Computed values

* bare W(110) slab, MoO2Cl2 adsorbed on a full inhibitor layer of (dimethylamino)trimethylsilane (bound by SiMe3(NMe2) → SiC5H14N* + ½ H2; 2.0 per nm²), supercell area of 1.48 nm²: r²SCAN+rVV10 closest O···W contact, O of the molecule to W of the surface 1.94 Å, Δz of the precursor's Mo from the undisturbed layer's top heavy atom, positive above it -0.9 Å, total Bader charge of the adsorbed molecule -1.14 e